- amorphous HfO2 with 6.7 OH/nm², reaction SiMe2(nOct)(NMe2) → SiMe2(nOct)* + NMe2* (SiMe2(nOct)(NMe2) = (dimethylamino)dimethyl(octyl)silane), lateral cell area: 2.39 nm²: rev-vdW-DF2//r2SCAN+rVV10 (remark: r2SCAN+rVV10 missed its lab check on barriers; includes a rearrangement of the surface; one patch of a glass that a learned potential made) activation barrier (from the adsorbed state) 1.54 eV
- clean (100)-oriented TiN surface, reaction NiCp2 → Ni(C5H5)* + C5H5* (NiCp2 = bis(cyclopentadienyl)nickel), lateral cell area: 1.16 nm²: RPBE//r2SCAN+rVV10 (remark: r2SCAN+rVV10 missed its lab check on barriers; from a constrained structure, not a true saddle; the adsorbed molecule has a nearly broken bond) activation barrier (from the adsorbed state) 0.28 eV
- a-Si3N4 with 4.3 F/nm² and 4.3 NH/nm², reaction N-H* + Ru(EtCp)2 → N-Ru(EtCp)* + EtCpH (Ru(EtCp)2 = bis(ethylcyclopentadienyl)ruthenium), lateral cell area: 1.16 nm²: HSE06-D3(BJ)//r2SCAN+rVV10 (remark: r2SCAN+rVV10 missed its lab check on barriers; crowded by its periodic images; its edge-sharing tetrahedra may be unusually reactive; one patch of a glass that a learned potential made; the slab has a lower form) activation barrier (from the adsorbed state) 2.71 eV
- clean Ru(10-10) surface, reaction Ru(EtCp)2 → C14H17Ru* + H* (by C-H scission; Ru(EtCp)2 = bis(ethylcyclopentadienyl)ruthenium), lateral cell area: 0.92 nm²: rev-vdW-DF2//r2SCAN+rVV10 (remark: r2SCAN+rVV10 missed its lab check on barriers; crowded by its periodic images; its electronic state is in doubt; r2SCAN+rVV10's magnetism here may be an artefact; the adsorbed molecule has a nearly broken bond) activation barrier (from the adsorbed state) 0.28 eV